DFT results

structurally reorganized variant of NH2- and NH-bearing amorphous Si3N4, one impact of a neutral 25 eV Ar atom, incident along the normal, aimed at a point 0.1 Å from the middle of the widest gap between the top atoms, on a line that passes 1.87 Å from H 2.1 Å below the top and 0.54 Å from N 3.1 Å below the top, slab at 0 K, at the moment of the greatest force on the projectile; r2SCAN molecular dynamics (remark: one trajectory, not a mean; a learned potential made the glass); force on the projectile: 21.5 eV/Å; distance from the projectile to the nearest N atom: 1.72 Å; depth of the projectile (below the host's highest atom, negative above it): 1.84 Å
decomposition of chemisorbed or physisorbed CH2NH to surface-bound CH2N and H on Ni/Si-terminated NiSi(111); rev-vdW-DF2 (remark: not checked against measurements); reaction energy (each species adsorbed separately): -0.04 eV
pseudomorphic Fe on Pd(100); r2SCAN+rVV10 (remark: this method missed its lab check on wetting; the slab's magnetism may be an artefact); energy per atom to add monolayer 1 from the unstrained bulk metal (negative if it wets): 0.16 eV; energy per atom to add monolayer 2 from the unstrained bulk metal: 0.00 eV; energy per atom to add monolayer 3 from the unstrained bulk metal: -0.04 eV; change in surface energy from the first monolayer, against the bulk metal: 0.33 J/m²; binding energy per atom of the first monolayer against free atoms (positive if bound): 4.73 eV; energy per atom to bury the first monolayer under the substrate's top layer: -0.82 eV
MgO, H at an interstitial site, charge 0, spin 1/2, about Td symmetry, nucleus: O with 1 H at 1.93 Å and 6 Mg at 2.06 to 2.19 Å, 1.93 Å from the atom with the most spin, mean of 4 alike; DD-PBE0 on HSE06 geometries (remark: this charge is never the stable one); isotropic ¹⁷O hyperfine coupling a: -88.3 MHz; axial ¹⁷O hyperfine coupling b (A∥ = a + 2b): -19.0 MHz; quadrupole coupling eQVzz/h of ¹⁷O: -0.32 MHz; net spin on the atom (in its Voronoi cell): 0.111 electrons
GeH4 adsorbed on α-quartz SiO2(0001) with 9.7 geminal silanols per nm², coverage 0.70 per nm², intact; HSE06-D3//r2SCAN+rVV10 (remark: the same calculation in r2SCAN+rVV10 missed its lab check); adsorption energy (negative if bound): -0.23 eV
amorphous In-Ga-Zn oxide (In:Ga:Zn = 4:2:3), O atom (neighbours Ga at 1.82 Å (which has 4 O), Ga at 1.85 Å (4 O), In at 2.07 Å (5 O); 2.33 Å from the defect) at an O vacancy (charge +2; the missing O was bonded to 2 In, 1 Ga and 1 Zn; nearest metals Ga at 2.0 Å, In at 2.1 Å, In at 2.5 Å, Zn at 2.6 Å and Zn at 3.2 Å); LAK on r2SCAN geometries (remark: such values missed their lab check; a learned potential made the glass); quadrupole coupling C_Q of ¹⁷O: 4.25 MHz; field-gradient asymmetry η: 0.65
polar orthorhombic ZrO2 (space group 29) with cation-site Ba at 3.12% and compensating O vacancies on 1.56% of the O sublattice, on a (111) polar-phase template at +2% epitaxial strain, in its own energetically favored orientation, one Zr31BaO63 quasirandom configuration; HSE06 on r2SCAN+rVV10 geometries (remark: not checked against measurements); highest filled level relative to the polar Pca21 film's (aligned at the anions): 0.00 eV; lowest empty level relative to the polar Pca21 film's (aligned at the anions): 0.00 eV
non-crystalline InGaZnO4 formed by cooling at 3 kelvin per picosecond, O atom (bonded to 2 Ga and 1 Zn; 3.98 Å from the defect) at interstitial H (charge -1; as H on metal; nearest metals Ga at 1.7 Å, Zn at 1.9 Å, Ga at 2.4 Å, Ga at 2.6 Å and Ga at 3.2 Å); HSE06 on r2SCAN geometries (remark: such values missed their lab check; a learned potential made the glass; usually not the lowest form at this charge); quadrupole coupling C_Q of ¹⁷O: 5.00 MHz
amorphous InGaZnO_x (In/Ga/Zn molar ratio 2/1/1), O atom (bonded to 2 In, 1 Ga and 1 Zn; 2.86 Å from the defect) at interstitial H (charge +1; as a hydroxyl; nearest metals Ga at 2.4 Å, In at 2.5 Å, Zn at 2.6 Å, In at 2.6 Å and Zn at 3.0 Å); LAK on r2SCAN geometries (remark: such values missed their lab check; a learned potential made the glass); quadrupole coupling C_Q of ¹⁷O: 2.06 MHz
dissociation of adsorbed CH3C(CH2)C(CH2)CH2 into CH3C(CH)C(CH2)CH2* and H* on Al-terminated RuAl(100); r2SCAN+rVV10//rev-vdW-DF2 (remark: the same calculation in rev-vdW-DF2 missed its lab check); activation barrier from the adsorbed reactant: 1.22 eV
Zn-Hf co-doped wurtzite GaN with 4.17% Zn and 4.17% Hf on the cation sites, zero external stress, single Ga44Zn2Hf2N48 SQS cell, concerted ferroelectric switching via layered hexagonal geometry; HSE06 on r2SCAN+rVV10 geometries; computed band gap (at the transition state): 2.6 eV
monoclinic (P21/c) Hf0.5Zr0.5O2 with S on 3.12% of the anion sites, stress-free, one quasi-random Hf16Zr16O62S2 cell; HSE06 (remark: not checked against measurements); computed band gap (counting any defect levels): 3.8 eV